PBEsol gives a freestanding 1.2-nm-thick (111)-oriented thin film of Co (cobalt) (#225) (6 atomic layers) (remark: this method missed its lab check on elements' work functions) a work function of 5.17 eV. transition-state theory on ωB97M-V//r²SCAN+rVV10 gives tricarbonyl(trimethylenemethane)ruthenium adsorbed on a full inhibitor layer of butylphosphonic acid (bound by BuPO3H2 + OH* → PC4H10O3* + H2O; 5.4 per nm²) on a-Al2O3 slab with 7.2 surface OH per nm² (1.11 nm² cell, gas at 10 Pa) (remark: not checked against measurements; one patch of a glass that a learned potential made; the reference layer relaxed to a lower form; the slab has a lower form; with estimated vibrations) a base-10 logarithm of the equilibrium fractional coverage of the intact adsorbate at 250 °C, without reactions of -8.5. a mean-field microkinetic model on optB88-vdW//rev-vdW-DF2 (worse than guessing on published processes) gives thermal ALD of Ru on Ru(0001) from RuCp2, then H2 (doses: 10 Pa for 2 s then 100 Pa for 10 s, with 5 s purges) (remark: this model missed its lab check; the model has no sink for the precursor's carbon, so any that stays limits growth; self-limited growth, with solid C favoured) a net Ru atom uptake per ALD cycle at 400 °C of 0.23 atoms/nm². ωB97M-V//ωB97X-D3(BJ) predicts that the gas-phase dissociative ionization e⁻ + SiCl3(dmae) → SiCl3 + dmae⁺ (rearranged) + 2 e⁻ (dmae: 2-dimethylaminoethoxo) (remark: not checked against measurements) has a thermochemical threshold Eth(0 K) of 9.97 eV. optB88-vdW//r²SCAN+rVV10 gives the reaction O-H* + HfCpCl3 → O-Hf(C5H5)Cl2* + HCl (HfCpCl3 = trichloro(cyclopentadienyl)hafnium) on hydroxylated ZrO2(-111) in the monoclinic phase, with 4.5 bridging OH/nm² (1.33 nm² cell) (remark: r2SCAN+rVV10 missed its lab check on barriers; a higher saddle may lie on the way; an unconfirmed saddle; includes a rearrangement of the surface) an activation energy Ea referenced to the adsorbed state of 1.37 eV. RPBE ΔSCF on r²SCAN+rVV10 geometries predicts that an O atom (bonded to Ti of the surface) of reacted N2O (split into N2 (with no bond to the surface) and O (on Ti)) on TiN(111), with a full layer of O in the places of the next N, and H on one O in three (coverage 1.08 per nm²) (remark: not checked against measurements; an idealized termination; other products may be lower) has a chemical shift of the oxygen 1s binding energy relative to oxygen bonded to nitrogen in N2O vapour, corrected by adding the work function of the adsorbate-free surface of -9.11 eV. r²SCAN predicts that interstitial N at the coincidence interface of B20 CoSi(001) with Ti(0001) (most stable site, one solute atom per 1.15 nm², matched at 6:15 surface cells, rotated by 0°, Ti strained by 3.4% and -0.5%) (remark: an idealized interface, with no sites tried inside the Ti; the partner has distorted; the host has moments that may be an artifact; the interface was relaxed in a higher electronic state) has a closest N-Ti separation at the solute atom of 1.95 Å, a closest N-Co separation at the solute atom of 2.02 Å and an atomic volume of the N solute (Voronoi) of 9.1 Å³. RPBE predicts that substitutional Ni on the Si sublattice paired with a single Si vacancy in NiSi (nickel monosilicide) (#62) (remark: the same calculation in r2SCAN missed its lab check on diffusion in compounds; its lowest form is Ni vacancy plus 2 × Ni on Si's site) has an effective E_f of the defect in stoichiometric material at 300 °C of 2.91 eV. r²SCAN ΔSCF on r²SCAN+rVV10 geometries gives a Zr atom (bonded to 4 F, and to 2 O of the surface) of intact adsorbed ZrF4 on α-cristobalite SiO2(101) with 4.9 single silanols per nm² (coverage 0.61 per nm²) (remark: not checked against measurements; less sure for a transition metal in a compound) a ΔEB(Zr 3d5/2) relative to Zr bound to 4 F in ZrF4(g) of -1.41 eV, an initial-state contribution to the Zr 3d5/2 core-level shift relative to Zr bonded to 4 F in gas-phase ZrF4 of -0.38 eV and a final-state effect on the Zr 3d5/2 core-electron binding energy shift from Zr bonded to 4 F in gaseous ZrF4 of -1.03 eV. ωB97M-V//ωB97X-D3(BJ) predicts that the gas-phase dissociation Co(CO)2(NO)(N2)⁻ (in loosely held pieces) → Co(CO)2(N2) + NO⁻ (remark: not checked against measurements; spin-contaminated) has a 0 K dissociation energy of 2.71 eV. scalar-relativistic ωB97M-V predicts that a free pair of neutral scandium and indium atoms (lowest electronic state found, relative to the separate atoms) (remark: not checked against measurements) has an interaction energy at a separation of 0.3 Å of 6931.4 eV, an interaction energy at a separation of 0.35 Å of 4669.1 eV, an interaction energy at a separation of 0.4 Å of 3274.7 eV, an interaction energy at a separation of 0.45 Å of 2370.9 eV, an interaction energy at a separation of 0.5 Å of 1766.4 eV and an interaction energy at a separation of 0.6 Å of 1016.0 eV. r²SCAN ΔSCF on r²SCAN+rVV10 geometries gives a B atom (bonded to 3 F, and to N of the surface) of intact adsorbed BF3 on a-Si3N4 with 4.3 NH2/nm² and 4.3 NH/nm² (coverage 0.86 per nm²) (remark: not checked against measurements; one small patch, and a learned potential made the glass; the surface is metastable, as it has a lower form) a ΔEB(B 1s) relative to B bound to 3 F in BF3(g) of -4.95 eV, an initial-state contribution to the B 1s core-level shift relative to B bonded to 3 F in gas-phase BF3 of -2.49 eV and a final-state effect on the B 1s core-electron binding energy shift from B bonded to 3 F in gaseous BF3 of -2.46 eV. r²SCAN predicts that a Ga atom (bonded to 5 O; 3.80 Å from the defect) at interstitial H (charge -1; as H on metal; nearest metals In at 2.1 Å, In at 2.2 Å, In at 2.2 Å, In at 2.9 Å and Zn at 2.9 Å) in a-In–Ga–Zn–O with cation ratio In:Ga:Zn = 5:1:6 (remark: such values missed their lab check; a learned potential made the glass; usually not the lowest form at this charge; the sign means little, as η is near 1) has a nuclear quadrupole coupling constant C_Q of ⁷¹Ga of 13.0 MHz and a quadrupolar asymmetry parameter ηQ of 0.95. HSE06 on r²SCAN geometries predicts that a Ga atom (neighbours O at 1.84, 1.87 and 1.88 Å; nearest metal Zn at 2.80 Å; 2.07 Å from the defect) with the most spin in its sphere at an O vacancy (charge +1; the missing O was bonded to 2 Ga and 1 Zn; nearest metals Zn at 1.9 Å, Ga at 2.1 Å, Ga at 2.3 Å, Ga at 3.5 Å and Zn at 3.8 Å) in a-Ga-Zn-O (cation ratio Ga:Zn = 2:1) (remark: a learned potential made the glass; this form is never the stable one in HSE06) has a local s spin magnetization inside the PAW sphere of 0.083 electrons, a p-orbital spin population in the atom's PAW sphere of 0.108 electrons and a d-orbital spin population in the atom's PAW sphere of 0.011 electrons. PBEsol gives Ta,N-codoped polar orthorhombic ZrO2 (Pca2₁) with Ta on 6.25% of cation sites and N on 3.12% of anion sites (stress-free, one quasi-random Zr30Ta2O62N2 cell, single domain, axis 1 the long one and 3 along the polarization as counted from fluorite) (remark: not checked against measurements) a piezo coefficient d33 of -2.1 pm/V, a piezo coefficient d31 of -3.0 pm/V, a piezo coefficient d32 of -3.1 pm/V, a piezo coefficient d15 of -3.9 pm/V, a piezo coefficient d24 of 10.1 pm/V and a d33,f of a substrate-clamped film along the c axis of -4.02 pm/V. HSE06 + Boltzmann transport with a constant mean free path gives Y6Pt13Al4 (#229) (r2SCAN structure) (remark: the same calculation in r2SCAN missed its lab check) a weak-field ordinary Hall coefficient at 295 K of 2.65 ×10⁻¹⁰ m³/C. PBEsol predicts that Hf0.5Zr0.5O2 with the tetragonal P42/nmc structure (clamped to the polar phase's (111) plane at +1% biaxial strain, in its own lowest orientation, one quasi-random Hf16Zr16O64 cell) (remark: the same calculation in r2SCAN+rVV10 missed its lab check; functionals disagree widely) has an εr^S (static, mean) of 76.3, a zero-frequency out-of-plane permittivity, strain-clamped, with the fourfold axis roughly 55° from the film normal of 47.2, a smallest principal component of the clamped static dielectric tensor of 18.5, an intermediate principal low-frequency dielectric constant at constant strain, ionic plus electronic of 66.2 and a largest principal static dielectric constant at fixed strain of 144.1. HSE06 on r²SCAN geometries predicts that an O atom (bonded to 1 In and 2 Ga; 2.81 Å from the defect) at an O vacancy holding one H (charge -1; as H on metal; the missing O was bonded to 2 Ga and 1 Zn; nearest metals Ga at 1.8 Å, Ga at 1.9 Å, Zn at 2.4 Å, Zn at 3.1 Å and Zn at 3.3 Å) in low-density amorphous InGaZnO4 (5.24 g/cm³) (remark: such values missed their lab check; a learned potential made the glass; metals trap two of the electrons, and in HSE06 such forms are almost never as stable as charge +1) has an electric quadrupole coupling constant C_Q of the O-17 nucleus of 7.14 MHz. ωB97M-V/SMD//B3LYP-D4 predicts that the aqueous cleavage of the Si-N bond of Si(NH2)2-NH in the ring Si(NH2)2NH(SiH2NH)2 (a cluster model of silicon nitride) by F⁻ (3 further explicit waters, etchant at 1 mol/L, associative path) (remark: this method missed its lab check) has an Eel(reactant complex) − Eel(separated reactants) of -42.3 kJ mol⁻¹, a relative electronic energy of TS1 (Si–F bond forming, separated reactants = 0) of -20.9 kJ mol⁻¹, an electronic energy of formation of the first intermediate (adduct) from the isolated reactants of -34.9 kJ mol⁻¹, an electronic energy of TS2 (H transfer) relative to the separated reactants of 4.6 kJ mol⁻¹, a ΔE_elec of INT2 (adduct) vs. separated reactants of -6.0 kJ mol⁻¹ and an electronic energy of the adduct (third intermediate) referenced to the infinitely separated reactants of -7.8 kJ mol⁻¹. a collision-limit estimate on ωB97M(2)//PBE0-D3(BJ) predicts that the gas-phase reaction Hf(MeCp)2Me(OMe) → Hf(MeCp)2Me + OMe (remark: not checked against measurements) has an upper-limit estimate of log10(k∞ / s⁻¹) at T = 200 °C of -30.3, an upper-limit estimate of log10(k∞ / s⁻¹) at T = 300 °C of -21.7 and an upper-limit estimate of log10(k∞ / s⁻¹) at T = 400 °C of -15.6. scalar-relativistic CCSD(T) gives a free pair of neutral magnesium and niobium atoms (lowest electronic state found, relative to the separate atoms) (remark: not checked against measurements) an interaction energy at a separation of 0.25 Å of 5708.4 eV, an interaction energy at a separation of 0.3 Å of 3716.7 eV, an interaction energy at a separation of 0.35 Å of 2548.1 eV, an interaction energy at a separation of 0.4 Å of 1826.9 eV, an interaction energy at a separation of 0.45 Å of 1348.3 eV and an interaction energy at a separation of 0.5 Å of 998.0 eV. B2GP-PLYP-D3(BJ)//ωB97X-D3(BJ) gives gaseous OsCl3⁺ (triplet, cation of: osmium trichloride) a quintet-state electronic energy with respect to the triplet state of 0.59 eV. harmonic transition-state theory on RPBE//rev-vdW-DF2 gives the H-elimination step cyclo[C(CHC)CHCHCHCH]* → cyclo[C(CHC)CCHCHCH]* + H* on an Ir(111) slab a log10 kf(200 °C) in s⁻¹ of 1.9, a log10 kf(300 °C) in s⁻¹ of 3.9, a log10 kf(400 °C) in s⁻¹ of 5.3 and a log10 kb (s⁻¹ per site, unit coverages) at 300 °C of 7.8. scalar-relativistic ωB97M-V predicts that a free pair of neutral potassium and copper atoms (lowest electronic state found, head-on collision, by centre-of-mass energy) (remark: not checked against measurements) has a minimum approach distance at an energy of 1 eV of 1.874 Å, a minimum approach distance at an energy of 3 eV of 1.698 Å, a minimum approach distance at an energy of 10 eV of 1.442 Å, a minimum approach distance at an energy of 30 eV of 1.198 Å, a minimum approach distance at an energy of 100 eV of 0.926 Å and a minimum approach distance at an energy of 300 eV of 0.704 Å.